Calculated properties

When gaseous HfCpCl (name: chloro(cyclopentadienyl)hafnium) is calculated with ωB97M-V//ωB97X-D3(BJ) (remark: not checked against measurements; a ground state's spin is unsure; spin-contaminated), the first vertical ionization energy is 6.79 eV, the first adiabatic ionization energy is 6.56 eV, the vertical electron affinity is 0.58 eV and the EA (adiabatic) is 0.61 eV.

When gaseous Ph (name: phenyl radical) is calculated with CCSD(T)//ωB97X-D3(BJ) (remark: not checked against measurements), the first vertical ionization energy is 9.10 eV, the vertical electron affinity is 0.63 eV and the vertical detachment energy (VDE) of the anion is 1.44 eV.

We ran ωB97M-V//ωB97X-D3(BJ) on gaseous ZrF4(thf) (name: tetrafluoro(tetrahydrofuran)zirconium) (remark: not checked against measurements) and found that its first vertical ionization energy is 11.10 eV and its adiabatic IE to a weakly bound cationic complex of fragments is 9.95 eV.

When gaseous ZrBr2 (name: zirconium dibromide) is calculated with B2GP-PLYP-D3(BJ)//ωB97X-D3(BJ) (remark: not a one-electron transition, so may not be a spectrum's first strong band), the first vertical ionization energy is 7.43 eV.

We ran r²SCAN-D4//ωB97X-D3(BJ) on gaseous Ru(CO)4(OH2) (name: aquatetracarbonylruthenium) (remark: not checked against measurements) and found that its first vertical ionization energy is 8.01 eV, its first adiabatic ionization energy is 7.11 eV, its vertical electron affinity is 1.03 eV, its adiabatic electron affinity (anion is a weakly bound complex of fragments) is 2.04 eV and its vertical detachment energy (VDE) of the anion as a loosely bound fragment complex is 3.26 eV.

We ran ωB97M-V//ωB97X-D3(BJ) on gaseous Sn(SiH3)3 (name: tris(silyl)tin) (remark: not checked against measurements) and found that its first vertical ionization energy is 7.41 eV, its first adiabatic ionization energy is 6.76 eV, its vertical electron affinity is 1.74 eV, its EA (adiabatic) is 2.59 eV and its vertical detachment energy (VDE) of the anion is 3.33 eV.

We ran ωB97M-V//ωB97X-D3(BJ) on gaseous GeHFCl (name: chlorofluorogermyl radical) (remark: not checked against measurements) and found that its first vertical ionization energy is 9.66 eV, its first adiabatic ionization energy is 8.50 eV, its vertical electron affinity is 2.05 eV, its EA (adiabatic) is 2.88 eV and its vertical detachment energy (VDE) of the anion is 3.41 eV.

When gaseous GeHEt2 (name: diethylhydridogermanium) is calculated with B2GP-PLYP-D3(BJ)//ωB97X-D3(BJ) (remark: not checked against measurements), the first vertical ionization energy is 7.40 eV, the first adiabatic ionization energy is 6.51 eV, the vertical electron affinity is 0.61 eV, the EA (adiabatic) is 1.27 eV and the vertical detachment energy (VDE) of the anion is 1.77 eV.

We ran ωB97M-V//ωB97X-D3(BJ) on gaseous BHI (name: hydridoiodoboron) (remark: not checked against measurements) and found that its first vertical ionization energy is 8.19 eV, its EA (adiabatic) is 1.23 eV and its vertical detachment energy (VDE) of the anion is 1.95 eV.

We ran B2GP-PLYP-D3(BJ)//ωB97X-D3(BJ) on gaseous CoFCl2 (name: dichlorofluorocobalt) (remark: not checked against measurements) and found that its first vertical ionization energy is 11.74 eV, its first adiabatic ionization energy (cation relaxes to a rearranged structure) is 10.79 eV, its vertical electron affinity is 4.01 eV and its EA (adiabatic) is 4.44 eV.

We ran B2GP-PLYP-D3(BJ)//ωB97X-D3(BJ) on gaseous RhHCl2 (name: dichlorohydridorhodium) (remark: not checked against measurements; a ground state's spin is unsure) and found that its first vertical ionization energy is 9.72 eV, its first adiabatic ionization energy (cation relaxes to a rearranged structure) is 8.88 eV, its vertical electron affinity is 3.43 eV and its EA (adiabatic) is 3.56 eV.

When gaseous La(OH)2 (name: dihydroxolanthanum) is calculated with CCSD(T)//ωB97X-D3(BJ) (remark: not checked against measurements), the first vertical ionization energy is 5.10 eV, the first adiabatic ionization energy is 4.97 eV, the vertical electron affinity is 0.76 eV, the EA (adiabatic) is 0.76 eV and the vertical detachment energy (VDE) of the anion is 0.81 eV.

When gaseous Ru(N2) (name: (dinitrogen)ruthenium) is calculated with PBE0-D3(BJ)//ωB97X-D3(BJ) (remark: not checked against measurements), the first vertical ionization energy is 7.29 eV, the first adiabatic ionization energy is 7.15 eV, the vertical electron affinity is 0.83 eV, the EA (adiabatic) is 0.91 eV and the vertical detachment energy (VDE) of the anion is 0.92 eV.

When gaseous B(NCO)3 (name: tris(isocyanato)borane) is calculated with PBE0-D3(BJ)//ωB97X-D3(BJ) (remark: not checked against measurements; an electronic state is unsure), the first vertical ionization energy is 11.08 eV.

We ran ωB97M-V//ωB97X-D3(BJ) on gaseous Ta(NtBu)H3 (name: (tert-butylimido)trihydridotantalum) (remark: not checked against measurements) and found that its first vertical ionization energy is 9.54 eV, its first adiabatic ionization energy (cation relaxes to a rearranged structure) is 8.01 eV, its vertical electron affinity is 0.51 eV, its EA (adiabatic) is 0.82 eV and its vertical detachment energy (VDE) of the anion is 1.16 eV.

When gaseous CrCl3 (name: chromium trichloride) is calculated with CCSD(T)//ωB97X-D3(BJ) (remark: not checked against measurements; a large triples correction), the first vertical ionization energy is 10.32 eV and the first adiabatic ionization energy is 10.05 eV.